Calculated properties

DFT-HSE06 gives a gallium-on-zirconium substitution complexed with a gallium-on-zirconium substitution in monoclinic zirconium dioxide [P21/c] (ground-state configuration in each charge state) (remark: not checked against measurements) a lowest of the three principal elastic dipole components, charge -2, Fermi level pinned to the VBM (positive = lattice dilation) of -12.4 eV, a middle of the three eigenvalues of the elastic dipole P, charge state q = -2, Fermi level pinned at the VBM, P > 0 for expansion of -2.8 eV and a most positive principal value of the elastic dipole tensor for charge state -2, Fermi level pinned at the VBM (positive for an expansive defect) of 0.9 eV.

DD-r2SCAN gives Ca on Al's site next to Ge on Al's site in wurtzite AlN [P63mc] (in its lowest form at each charge) (remark: the pair may not be bound; not checked against measurements) a lowest of the three principal elastic dipole components, charge -2, Fermi level pinned to the VBM (positive = lattice dilation) of 22.7 eV, a middle of the three eigenvalues of the elastic dipole P, charge state q = -2, Fermi level pinned at the VBM, P > 0 for expansion of 33.7 eV and a most positive principal value of the elastic dipole tensor for charge state -2, Fermi level pinned at the VBM (positive for an expansive defect) of 35.1 eV.

DD-r2SCAN gives a scandium-on-silicon substitution complexed with a carbon self-interstitial in 4H-silicon carbide (ground-state configuration in each charge state) (remark: not checked against measurements) a P_min (q = 0), lowest principal value of the elastic dipole tensor P_ij (P > 0 for expansion) of 10.6 eV, a second-largest principal component of the elastic dipole tensor for charge state 0 (positive if the defect expands the lattice) of 29.8 eV and a largest principal value of the elastic dipole tensor in charge state 0 (positive for lattice expansion) of 46.3 eV.

DD-r2SCAN predicts that Sr on Hf's site next to Y on Hf's site in HfZrO4 [Pc] (an ordered alloy, in its lowest form at each charge) (remark: the pair may not be bound; not checked against measurements) has a lowest of the three principal elastic dipole components, charge -3, Fermi level pinned to the VBM (positive = lattice dilation) of 23.4 eV, a middle of the three eigenvalues of the elastic dipole P, charge state q = -3, Fermi level pinned at the VBM, P > 0 for expansion of 38.8 eV and a most positive principal value of the elastic dipole tensor for charge state -3, Fermi level pinned at the VBM (positive for an expansive defect) of 41.1 eV.

DFT-r2SCAN predicts that a gallium-site vacancy complexed with hydrogen in an interstitial position in GaAs (gallium(III) arsenide) (ground-state configuration in each charge state) (remark: the spin is unsure) has a P_min (q = 0), lowest principal value of the elastic dipole tensor P_ij (P > 0 for expansion) of -4.4 eV, a second-largest principal component of the elastic dipole tensor for charge state 0 (positive if the defect expands the lattice) of -4.4 eV and a largest principal value of the elastic dipole tensor in charge state 0 (positive for lattice expansion) of 0.4 eV.

DFT-HSE06 predicts that a barium-on-hafnium substitution complexed with a titanium-on-hafnium substitution in m-hafnia (ground-state configuration in each charge state) (remark: not checked against measurements) has a lowest of the three principal elastic dipole components, charge -2, Fermi level pinned to the VBM (positive = lattice dilation) of 13.3 eV, a middle of the three eigenvalues of the elastic dipole P, charge state q = -2, Fermi level pinned at the VBM, P > 0 for expansion of 18.2 eV and a most positive principal value of the elastic dipole tensor for charge state -2, Fermi level pinned at the VBM (positive for an expansive defect) of 36.7 eV.

DFT-HSE06 predicts that gold at a substitutional site complexed with indium at a substitutional site in Si (silicon) (ground-state configuration in each charge state) (remark: the spin is unsure) has a P_min (q = 0), lowest principal value of the elastic dipole tensor P_ij (P > 0 for expansion) of 1.8 eV, a second-largest principal component of the elastic dipole tensor for charge state 0 (positive if the defect expands the lattice) of 12.6 eV and a largest principal value of the elastic dipole tensor in charge state 0 (positive for lattice expansion) of 12.6 eV.

DD-r2SCAN gives a lanthanum-on-zirconium substitution complexed with an oxygen-site vacancy in tetragonal ZrSiO4 (zirconium orthosilicate) [I41/amd] (ground-state configuration in each charge state) (remark: the supercell may bias an open shell's anisotropy; not checked against measurements) a lowest of the three principal elastic dipole components, charge -2, Fermi level pinned to the VBM (positive = lattice dilation) of 15.6 eV, a middle of the three eigenvalues of the elastic dipole P, charge state q = -2, Fermi level pinned at the VBM, P > 0 for expansion of 23.8 eV and a most positive principal value of the elastic dipole tensor for charge state -2, Fermi level pinned at the VBM (positive for an expansive defect) of 31.1 eV.